First-principles data

- reconstructed α-cristobalite SiO₂(101) with NH₂, after replacing 4.9 NH₂ per nm² by F, removal of one surface atom as SiF4(g), 1.63 nm^2 surface supercell: rev-vdW-DF2//r2SCAN+rVV10 (remark: not checked against measurements; a rebuilt layer, which a real surface needn't reach; an upper bound; the surface is metastable, as it has a lower form) removal energy (at the easiest site found, with any ligands taken from the surface) 6.99 eV
- InGaZnO₄ in the amorphous phase, O atom (bonded to 1 In, 1 Ga and 1 Zn; to 2 In, 1 Ga and 1 Zn without the defect; 3.15 Å from the defect) at an O vacancy holding one H (charge -1; as H on metal; the missing O was bonded to 1 In, 1 Ga and 1 Zn; nearest metals Zn at 1.7 Å, In at 1.9 Å, Ga at 2.3 Å, Ga at 2.6 Å and Ga at 3.1 Å): LAK on r2SCAN geometries (remark: such values missed their lab check; a learned potential made the glass; it may ionize in a larger cell; metals trap two of the electrons, and in HSE06 such forms are almost never as stable as charge +1) quadrupole coupling C_Q of ¹⁷O -2.57 MHz
- orthorhombic TiSi (Pnma, #62), Cr dissolved, Δμi ≤ 0 and vacancy E_f ≥ 0 as the only bounds on the rich limits, no limits from other compounds: optB86b-vdW on r2SCAN geometries (remark: not checked against measurements) equilibrium activation energy of diffusion as an interstitial, from its most stable site (Ti-rich) 3.79 eV, equilibrium activation energy of diffusion as an interstitial, from its most stable site (Si-rich) 4.34 eV
- orthorhombic-phase Hf₀.₅Zr₀.₅O₂ with TiN(111) top and bottom electrodes, Zr atom (bonded to 5 O at 2.17 to 2.34 Å; bonded to the added O; 2.5 Å into the orthorhombic Hf0.5Zr0.5O2 from the electrode's outer plane that the polarization points towards) at interstitial O (1.4 Å outside the electrode's outer plane that the polarization points towards) in a stack: r2SCAN ΔSCF (remark: atoms' shifts narrowly missed their lab check; one small model of the interface; the stack's own moments are left out; a final state screened by an electron from the metal, up to 1 eV under the poorly screened one; the oxide's binding energies are probably too high) difference of the Zr 3d binding energy from that of gaseous ZrF4 (the solid's counted from the Fermi level, and the gas's from the vacuum level) -11.06 eV
- hydroxylated anatase TiO₂(001) surface with a terminal OH density of 4.7 nm⁻², reaction O-H* + TiCp(NMe2)3 → O-Ti(NMe2)3* + CpH (first ligand exchange), periodic surface cell, 1.28 nm²: rev-vdW-DF2//r2SCAN+rVV10 (remark: not checked against measurements) reaction energy (from the separated reactants to the separated products) -0.64 eV, reaction energy (from the separated reactants to the separated products, at the best site found) -0.93 eV
- excess bromine atom in a-TaN, in one cell, at the highest saddle of the easiest endless path, with nearby atoms Ta 2.48, N 2.55, Ta 2.56, Ta 2.68, Ta 2.77, Ta 2.79, Ta 2.79, Ta 3.07 Å away, without zero-point energy: PBEsol on rescaled r2SCAN geometries (remark: not checked against measurements; a cell of the glass isn't fully settled; the settled glass's own saddles weren't calculated, which makes the barrier unsure; for H in metallic glasses such barriers are mostly above the measured ones; a learned potential made the glass) activation energy of permeation (per atom, from Br2 gas) 4.68 eV
- Si(100)-(2×1) with the dangling bond of each dimer atom saturated by H, band of the bend of CH bonded to two C (the 5th highest in wavenumber of 9 such; 2 modes per cell) at the reacting site after the step Si-H* + SiPh(OMe)3 → Si-SiPh(OMe)2* + MeOH, supercell cross-section 1.2 nm²: rev-vdW-DF2 (remark: the product may have lower forms) harmonic wavenumber (intensity-weighted mean) 968 cm-1
- amorphous indium-gallium oxide (2:1 In:Ga), O atom (bonded to 1 In and 2 Ga; 2.82 Å from the defect) at an O vacancy holding one H (charge +1; as H on metal; the missing O was bonded to 2 In and 1 Ga; nearest metals Ga at 1.9 Å, In at 2.3 Å, In at 2.6 Å, In at 3.2 Å and In at 3.4 Å): LAK on r2SCAN geometries (remark: such values missed their lab check; a learned potential made the glass) quadrupole coupling C_Q of ¹⁷O 4.19 MHz
- clean Ni(111), ordered monolayer of the phosphonic acid C11H25O3P (R-PO(OH)2 → RPO3H* + ½ H2, R = undecyl), areal density 3.21 nm⁻², 1-molecule supercell: rev-vdW-DF2 (remark: this kind of calculation missed its lab check; such tilts were far too large) tilt of the tails from the surface normal 57 degrees
- orthorhombic MoN (Pnma, #62), tantalum incorporated on the molybdenum sublattice (Ta_{Mo}), Δμi ≤ 0 and vacancy E_f ≥ 0 as the only bounds on the rich limits, no limits from other compounds: PBEsol on r2SCAN geometries (remark: not checked against measurements; the perfect host can distort, which makes this less sure) solution energy (Mo-rich, Ta from bulk Ta) -1.07 eV, solution energy (N-rich, Ta from bulk Ta) -2.14 eV
- pristine monoclinic HfO₂(001), C atom (in C2H5; bonded to 3 H and C) of reacted AlEt3 (split into C4H10Al (on Hf and O) and C2H5 (on Hf)), coverage = 0.95/nm2: r2SCAN ΔSCF on r2SCAN+rVV10 geometries (remark: its lab check passed, but had no case like this; the surface is metastable, as it has a lower form; other products may be lower) core-level C 1s binding energy (from the vacuum level of the adsorbate-free surface, calibrated to one measured line) 289.59 eV
- bare Au(111), reaction CoCp(CO)2 → Co(C5H5)(CO)* + CO* (dissociative adsorption), 1.16 nm² cell: rev-vdW-DF2//r2SCAN+rVV10 (remark: not checked against measurements) adsorption energy before reaction (negative if bound) -0.78 eV, reaction energy (from the separated reactants to the product) -0.20 eV
- Mn substituting for Al at the Σ9 (221)[11̄0] symmetric tilt grain boundary in CsCl-type RuAl, Γ = 1/0.80 atoms/nm²: r²SCAN (remark: not checked against measurements; the fracture surfaces are metastable) Rice-Wang change in the work of separation per solute atom (negative if embrittling) (solute at its most stable site on either fracture surface) 0.05 eV, change in the work of separation per area (solute at its most stable site on either fracture surface) 0.01 J/m², free-surface segregation energy from a substitutional site in bulk RuAl (negative if bound) (solute at its most stable site on either fracture surface) 0.02 eV
- In-Ga-Zn oxide (amorphous, 1:4:1 metal atomic ratio), In atom (bonded to 6 O; to 5 O without the defect; 3.77 Å from the defect) at interstitial H (charge -1; as H on metal; nearest metals Ga at 1.8 Å, In at 1.9 Å, Ga at 2.8 Å, Ga at 3.0 Å and Zn at 3.2 Å): HSE06 on r2SCAN geometries (remark: such values missed their lab check, which had only other elements; a learned potential made the glass; usually not the lowest form at this charge) quadrupole coupling C_Q of ¹¹⁵In 446 MHz
- nitrogen-doped Si₃Ge (P-4m2) containing 3.8×10²⁰ cm⁻³ of substitutional N_Si (1.04% of that sublattice), ordered alloy, neutral dopant array, 4 Si nearest neighbours, unrelaxed cell (undoped r2SCAN lattice), site symmetry m, SOC off: r²SCAN (remark: not checked against measurements; another form is close in energy, and other methods may prefer it) dopant scattering potential for electrons (rms matrix element times cell volume, between states 0.57 Å⁻¹ apart and 0.21 eV from the band edge) 120 eV Å³
- gas-phase dissociative electron attachment e⁻ + WCl5(OSiMe3) → WCl4(OSiMe3)⁻ + Cl: PBE0-D3(BJ)//ωB97X-D3(BJ) (remark: not checked against measurements) thermochemical threshold energy at 0 K -0.35 eV
- single Hf atom on freestanding monolayer 1H-WSe₂ with one W and its six coordinating Se atoms removed: RPBE on r2SCAN+rVV10 geometries (remark: the same calculation in r2SCAN+rVV10 missed its lab check; includes a lasting relaxation of the sheet; the empty opening is metastable) binding energy (at its deepest site, against the free atom, positive if bound) 8.22 eV, energy relative to an adatom on the pristine sheet (at its deepest site) -7.23 eV
- transition state of the gas-phase oxidative addition Rh(Me-amd)(CO)2 + CH3OH → RhH(Me-amd)(CH3O)(CO)2, singlet path; Me-amd: N,N'-dimethylacetamidinate: ωB97X-D3(BJ) O-H distance (breaking bond) 1.45 Å, O-H Mayer bond order (breaking bond) 0.30, Rh-O distance (forming bond) 2.09 Å, Rh-O Mayer bond order (forming bond) 0.48, Rh-H distance (forming bond) 1.58 Å, Rh-H Mayer bond order (forming bond) 0.64
- cubic Co (Fm3̄m, #225), interstitial sulfur (Sᵢ) diffusion, ferromagnetic host, exposed to H₂S and H₂ at 1 bar each, treated as a dilute solid solution with no compound precipitation: PBEsol + harmonic transition-state theory on rescaled RPBE geometries and vibrations (remark: not checked against measurements) log10 of the permeability in atoms/(m s) (100 °C) -20.5, log10 of the permeability in atoms/(m s) (400 °C) -2.3, log10 of the permeability in atoms/(m s) (800 °C) 6.3
- reaction Ni(iPr-amd)2* → Ni(CH3CH(CH3)NC(CH2)NCH(CH3)CH3)(iPr-amd)* + H* on Ni/Si-terminated NiSi(111) precovered with 0.6 iPr-amd per nm², 1.54 nm² cell, iPr-amd: N,N'-diisopropylacetamidinate: RPBE//rev-vdW-DF2 energy of the transition state relative to the gas-phase reactant 3.09 eV
- amorphous indium-zinc oxide (1:5 In:Zn), Zn atom (bonded to 4 O at 1.93 to 2.00 Å), pristine structure from quench run 5: LAK on r2SCAN geometries (remark: such values missed their lab check; a learned potential made the glass) quadrupole coupling C_Q of ⁶⁷Zn -16.6 MHz
- the reaction SiH3CH3* → SiH2CH3* + H* on Si-terminated MnP-type RhSi(011) (axes b < a < c) precovered with 4.4 CH2CHCH2 per nm², 1.58 nm² cell: RPBE//rev-vdW-DF2 (remark: the barrier may be too high, as the path starts above the reactants' lowest state; the saddle is mainly another motion than the bond's breaking) reverse activation barrier from the separately adsorbed products 1.50 eV, energy of the transition state relative to the gas-phase reactant 2.14 eV
- gas-phase dissociative ionization e⁻ + TaO(OH)(OtBu)2 → Ta(OH)(OtBu)2⁺ + O + 2 e⁻: B2GP-PLYP-D3(BJ)//ωB97X-D3(BJ) (remark: not checked against measurements) thermochemical threshold energy at 0 K 13.60 eV
- Mg substituting for Rh at the Σ3 (112)[1-10] symmetric tilt grain boundary in CsCl-type RhAl, substituting on the most compressed Rh site, one solute atom per 0.87 nm²: r²SCAN (remark: not checked against measurements) segregation energy from a substitutional site in bulk RhAl (negative if bound) -0.20 eV
- hexagonal Ru (P6₃/mmc, #194), randomly distributed substitutional V on Ru sites, N_defects/N_sites = 3.1/100, static ions, directional average: r2SCAN + Kubo-Greenwood on PBEsol geometries residual resistivity 6.7 μΩ cm, residual resistivity per defect concentration 2.1 μΩ cm per % of sites
- Si2N2O (Cmc21), F on O's site next to O on N's site, charge +1, spin 1/2, about C1 symmetry, nucleus: F with 1 Si at 1.66 Å, part of the defect, 2.15 Å from the atom with the most spin: HSE06 (remark: this charge is never the stable one; in a test radical the isotropic part was over 25% off the all-electron value) principal ¹⁹F hyperfine value (smallest in size) 827 MHz, principal ¹⁹F hyperfine value (middle in size) 832 MHz, principal ¹⁹F hyperfine value (largest in size) 1251 MHz, core-polarization part of the isotropic ¹⁹F hyperfine coupling -80.6 MHz
- ordered Hf₀.₅Zr₀.₅O₂ (Pc, #7), complex of fluorine incorporated on the oxygen sublattice and tungsten incorporated on the hafnium sublattice (F_{O}–W_{Hf}), polar orthorhombic polymorph, (001) planes occupied alternately by hafnium and zirconium, net charge 0, electron spin 3/2, at the oxygen position averaging 2.11 Å from 2 Hf and 1 Zr, symmetry close to C1: HSE06 net spin on all the F atoms 0.07 electrons, net spin on all the Hf atoms 0.03 electrons, net spin on all the O atoms 0.57 electrons, net spin on all the W atoms 2.20 electrons, net spin on all the Zr atoms 0.13 electrons
- In-Ga-Zn oxide (amorphous, 1:3:2 metal atomic ratio), O atom (of a hydroxyl; neighbours Ga at 1.91 Å (which has 4 O), Ga at 1.94 Å (5 O); H at 0.997 Å; 1.0 Å from the defect) at interstitial H (charge +1; as a hydroxyl; nearest metals Ga at 2.4 Å, Ga at 2.5 Å, Ga at 2.5 Å, Zn at 2.6 Å and In at 3.1 Å), 1 eV line broadening, absolute energy scale set by the measured peak of ZnO: r2SCAN with a full core hole (remark: such values missed their lab check; a learned potential made the glass) onset of the O K-edge absorption (where the cross-section reaches 0.25 Mb) 534.27 eV, centroid of the O K-edge absorption (over 528 to 548 eV) 539.82 eV, peak energy of the O K-edge absorption (1st of 2 peaks) 536.2 eV, peak energy of the O K-edge absorption (2nd of 2 peaks) 539.3 eV
- TaSi2 (P6222), H trapped at a vacancy of Si, H next to 2 Ta and 2 Si: r²SCAN vibrational energy ħω of H in the fixed host (lowest of three modes) 61 meV, vibrational energy ħω of H in the fixed host (middle of three modes) 128 meV, vibrational energy ħω of H in the fixed host (highest of three modes) 148 meV
- alpha-quartz GeO₂, magnesium incorporated on the germanium sublattice (Mg_{Ge}), m = 4 μB (q = +2) and 3 μB (q = +1), metastable geometry for q = +2 and +1: HSE06 (remark: the same atoms are lower as another defect; such values missed their lab check) emission width at 0 K (electron capture at charge +2) 0.44 eV
- Me2NSiH3 on a clean Nb(110) surface, coverage 0.81 per nm², reacted: split into SiC2H6N (on Nb) and 3 × H (on Nb), 2 Si-H and 1 C-H bonds opened: r2SCAN+rVV10 (remark: this method missed its lab check; other products may be lower) reactive adsorption energy from the gas (negative if exothermic) -4.91 eV
- amorphous gallium-zinc oxide (1:2 Ga:Zn), Zn atom (bonded to 5 O at 1.95 to 2.37 Å), pristine structure from quench run 5: r2SCAN with semicore states (remark: such values missed their lab check; a learned potential made the glass) quadrupole coupling C_Q of ⁶⁷Zn 35.8 MHz